Simulation summary

When MnFeCoNi (space group Pmm2, No. 25) ([100] axis strained uniaxially by -0.8%) is calculated with MACE-MPA-0 (machine-learned potential), the volume is 11 Å³/atom.
We ran PET-OMAD-S (machine-learned potential) on InGaAl2O6 (space group R3) (+2% uniaxial strain along [0001]) and found that its energy relative to the unstrained cell is 3.397 meV/atom and its uniaxial stress, positive in tension is 5.433 GPa.
We ran DFT-PBEsol on ordered In<sub>0.5</sub>Al<sub>1.5</sub>O<sub>3</sub> (space group R3, No. 146) and found that its lowest optical phonon at the zone centre (negative if imaginary) is 175.8 cm⁻¹.
We ran RPBE on LaYSc2O6 (space group R3) and found that its volume is 15 Å³/atom.